Computed values

We ran PBE+D3(BJ) on ordered Mg0.5Zn0.5Cl2 in P2/m and found that its CBM effective mass is 0.44 mₑ.